{"compound": "ordered Cs0.5K1.5AuBi", "space_group": "Pm", "method": "r2SCAN", "Γ-point frequency of the computational cell's topmost phonon branch [cm-1]": 149.6, "energy of mixing ΔE_mix (reference states: Cs2AuBi and K2AuBi, both in space group Cmcm) [meV per atom]": 9.453}
{"compound": "manganese(II) oxide", "space_group": "R3m", "method": "rigid-ion Morse (force field)", "remark": "doubtful: it relaxed to a cell whose proportions differ from the given one's by over 8%", "Γ-point frequency of the computational cell's topmost phonon branch [cm-1]": 547.5}